According to r2SCAN + SOC, La3MnInS7 (lanthanum manganese indium sulfide) (P63) has a m_orb(Mn) for M ∥ c of 0.007 Bohr magnetons and an orbital magnetic moment of manganese with spins along the a axis of 0.007 Bohr magnetons.
At the r2SCAN + SOC level, the Cr-Fe-Ni compound CrFe2Ni6 (Fmmm) shows an orbital magnetic moment of chromium with spins along the a axis of 0.001 Bohr magnetons, an orbital magnetic moment of iron with spins along the a axis of 0.047 Bohr magnetons, a m_orb(Cr) for M ∥ c of -0.011 Bohr magnetons and a m_orb(Fe) for M ∥ c of 0.055 Bohr magnetons.
According to r2SCAN + SOC, the La-Co compound LaCo3 (Pmmn) has an orbital magnetic moment of lanthanum with spins along the a axis of -0.006 Bohr magnetons.
At the r2SCAN + SOC level, FePt2Cu3 (Fddd) shows a m_orb(Fe) for M ∥ c of 0.084 Bohr magnetons, a m_orb(Pt) for M ∥ c of 0.047 Bohr magnetons, a Fe orbital moment for magnetization along the b axis of 0.075 Bohr magnetons and a Pt orbital moment for magnetization along the b axis of 0.040 Bohr magnetons.